## clean TiN(100), reaction [C4H9S]* + Mo(MeCp)(CO)2(NO) → [C4H9S]Mo(MeCp)(CO)(NO)* + CO (Mo(MeCp)(CO)2(NO) = dicarbonyl(methylcyclopentadienyl)(nitrosyl)molybdenum) at a full inhibitor layer of butanethiol (bound by BuSH → C4H9S* + ½ H2; 5.6 per nm²), 1.78 nm² periodic slab, gas held at 10 Pa
transition-state theory on optB88-vdW//r2SCAN+rVV10 results
remark: not checked against measurements; from a constrained structure, not a true saddle; the reference layer relaxed to a lower form; with estimated vibrations
Arrhenius activation energy of the surface reaction starting from the adsorbed state at 250 °C: 4.35 eV
log10 of the rate constant from the adsorbed state in s⁻¹ at 250 °C: -31.5

## amorphous SiO2 surface bearing 4.1 OH groups per nm², reaction O-H* + CoCp(CO)2 → O-Co(CO)2* + CpH (CoCp(CO)2 = dicarbonyl(cyclopentadienyl)cobalt) at a full inhibitor layer of bis(dimethylamino)dimethylsilane (bound by SiMe2(NMe2)2 + H* → SiC4H12N* + C2H7N; 2.1 per nm²), less one molecule per cell,, 1.45 nm² periodic slab, gas held at 10 Pa
transition-state theory on HSE06-D3(BJ)//r2SCAN+rVV10 results
remark: not checked against measurements; one patch of a glass that a learned potential made; the reference layer relaxed to a lower form; the slab has a lower form; with estimated vibrations
log10(r_net / s⁻¹) per site at 150 °C, competing reactions neglected: -19.0
log10(r_net / s⁻¹) per site at 250 °C, competing reactions neglected: -15.5
log10(r_net / s⁻¹) per site at 350 °C, competing reactions neglected: -13.0

## bare Ru(0001), reaction Ru-[C4H10Si]* + HfCl4 → Ru-HfCl3* + [C4H10Si]Cl at a full inhibitor layer of butylsilane (bound by SiH3(nBu) → SiC4H10* + H2; 6.3 per nm²), 1.57 nm² cell, gas at 10 Pa
transition-state theory on rev-vdW-DF2//r2SCAN+rVV10 results
remark: not checked against measurements; from a constrained structure, not a true saddle; the reference layer relaxed to a lower form; with estimated vibrations
log10 of the rate constant from the adsorbed state in s⁻¹ at 250 °C: -35.6

## 2×1-reconstructed Ge(100) with both atoms of each dimer terminated by one H apiece, reaction Ru(EtCp)2 → Ru(EtCp)* + EtCp* (with further changes of bonds; Ru(EtCp)2 = bis(ethylcyclopentadienyl)ruthenium), 1.28 nm² periodic slab, gas held at 10 Pa
transition-state theory on r2SCAN+rVV10 results
remark: this method missed its lab check on sticking probabilities; a lower path may exist; other bonds change too; with estimated vibrations
log10 A (s⁻¹), reaction from the adsorbed state, 250 °C: 13.7
log10 of the rate constant from the adsorbed state in s⁻¹ at 250 °C: -16.8